DFT results

r²SCAN predicts that an O atom (bonded to 1 In, 1 Ga and 1 Zn; 2.79 Å from the defect) at an O vacancy holding one H (charge -1; as H on metal; the missing O was bonded to 4 In; nearest metals In at 1.9 Å, In at 2.0 Å, In at 2.5 Å, In at 2.7 Å and Ga at 3.6 Å) in low-density a-InGaZnO₄ (ρ = 5.53 g/cm³) (remark: such values missed their lab check; a learned potential made the glass; metals trap two of the electrons, and in HSE06 such forms are almost never as stable as charge +1; includes a lasting rearrangement of the glass) has a C_Q(¹⁷O) of 4.92 MHz and a quadrupole asymmetry parameter η of 0.41.